Computed values

According to r2SCAN+rVV10, C18H24N6NiS4 (C2) has an electron effective mass along a direction 2° from [100] of 5.5 m₀, an electron mass parallel to the b-axis of 25 m₀ and an electron effective mass in a direction tilted 2 degrees from the perpendicular to the ab plane of 36 m₀.